When the (110) surface of Zr2VN2 in C2/m (8.2 Å film) is calculated with PBEsol, the N(E) within ~0.2 eV of EF is 0.618 states/eV per atom.

When substitutional zirconium on the hafnium site in HfPtNiZn in I-4m2 (1 out of 8) is calculated with r2SCAN+SOC, the N(E) within ~0.4 eV of EF is 0.441 states/eV per atom.